Cu2 Mg1 Zn4 [R$\bar{3}$m, rhombohedral], (0001) surface, thickness t = 12.4 Å by r2SCAN meta-GGA → E$_{vac}$ − E$_{F}$ 3.95 eV
Al4 Ta1 Ti3 [P4/mmm, tetragonal], Si$_\text{Al}$ defect (next to 4 Al and 8 Ti), 1/16 substitution by r2SCAN-L → near-Fermi-level density of states (DOS, window half-width ≈ 0.4 eV) 0.720 states/eV per atom
Mo12PtGe3 [Pmmm], As substituting for Ge (site 2 of 2), 1 in 6 by PET-MAD-S 1.6 (machine-learned potential) → substitution energy E$_{sub}$ 0.20 eV
cobalt monogermanide [Pnma, orthorhombic] by optB86b-vdW (remark: doubtful: it includes the strain energy of another functional's geometry) → formation energy per atom -0.22 eV atom⁻¹
ordered InSe$_{0.625}$S$_{0.375}$ [Cm, monoclinic] by MACE-MPA-0+D3(BJ) (machine-learned potential) → cell volume per atom 29.2 Å³ per atom
B4 Cr3 W1 [Pc, monoclinic] by r2SCAN meta-GGA → mean Cr–neighbor distance (7 nearest neighbors) 2.219 angstrom, mean W–neighbor distance (7 nearest neighbors) 2.257 angstrom
hexagonal graphite (carbon), Cl$_\text{C}$ defect (site 2 of 2), Cl doping level: 2.78% by r2SCAN meta-GGA (remark: doubtful: the moment doesn't fit the electron count, so bands are partly filled on this k-mesh) → net magnetic moment of the simulation cell (spin only) 0.643 Bohr magnetons, highest spin magnetic moment among all atomic sites 0.072 Bohr magnetons
Hf1 S6 Ta1 Zr1 [P312, trigonal] by rVV10 → lowest zone-centre optic mode frequency (negative when imaginary) 59.82 cm⁻¹